Simulation summary

aqueous [MoO3(C2H3O2)(OH)]²⁻, distorted trigonal bipyramidal, singlet, ligand bound by 1 carboxyl O; ligand, in any protonation state: acetate | ωB97M-V/SMD//B3LYP-D4 with no outer waters | intrinsic atomic orbital charge on Mo: 1.84 e | intrinsic atomic orbital charge on the acetate ligand: -0.86 e | mean intrinsic atomic orbital charge per oxo ligand: -0.82 e | intrinsic atomic orbital charge on the hydroxide ligand: -0.52 e | intrinsic atomic orbital charge on the most positive H: 0.388 e